Simulation summary

reaction Co(tmeda)Cl2* → Co(tmeda)Cl* + Cl* on Co/Si-terminated CoSi(100) precovered with 10.2 H per nm², 1.56 nm² cell, tmeda: tetramethylethylenediamine | rev-vdW-DF2 | Co-Cl distance in the transition state (breaking bond): 3.03 Å | magnitude of the transition state's imaginary frequency (rigid slab): 67 cm-1 | net Bader charge on the adsorbate in the transition state: -0.34 e | zero-point correction to the forward barrier: -0.04 eV